crystal & system & functional & remark & +2/+1 trap level above the valence band edge of 4H-SiC [eV] & +2/+1 transition level below the CBM of 4H-SiC [eV] & thermodynamic transition level ε(+2/+1) relative to the valence band maximum of amorphous SiO$_{2}$ [eV] & (+2/+1) charge transition level below the CBM of amorphous SiO$_{2}$ [eV] & +1/0 trap level above the valence band edge of 4H-SiC [eV] & +1/0 transition level below the CBM of 4H-SiC [eV] \\
\hline
Si substituting for C near the SiO$_{2}$/4H-SiC interfaces on the (0001) and (000-1) faces, model 3 & site bound to 4 Si in 4H-SiC, 0.7 Å from interface 1, where its (0001) silicon face meets SiO$_{2}$ & HSE & one site in one model; a metastable level; this method missed its lab check & 0.09 & 3.05 & 2.60 & 4.87 & 0.00 & 3.14 \\